r²SCAN gives B20 MnSi [No. 198] a crystallographic density D_x of 5.83 g/cm³, a decomposition energy ΔE_d (compound minus competing phases) of -11 meV atom⁻¹, a cohesive energy per atom of 4.28 eV atom⁻¹ and a total density of states (TDOS) at E_F of 0.25 per eV per atom. When MnSi (P213) is measured, the density is 5.815 g/cm³ (FeSi type).

r²SCAN gives KMgCl3 [Pnma] a crystallographic density D_x of 2.34 g/cm³, a decomposition energy ΔE_d (compound minus competing phases) of 9 meV atom⁻¹ and a cohesive energy per atom of 3.50 eV atom⁻¹. Measurements on KMgCl3 (Pnma) find a density of 2.34 g/cm³ (orthorhombic perovskite, single crystal, direct density measurement).

r²SCAN+rVV10 gives MgAgAs-type ErPdSb a crystallographic density D_x of 9.61 g/cm³ and a decomposition energy ΔE_d (compound minus competing phases) of -155 meV atom⁻¹.

r²SCAN gives Cs2CuMnCl6 (cesium copper manganese chloride) [No. 12] a crystallographic density D_x of 3.53 g/cm³, a decomposition energy ΔE_d (compound minus competing phases) of 4 meV atom⁻¹ and a cohesive energy per atom of 3.31 eV atom⁻¹.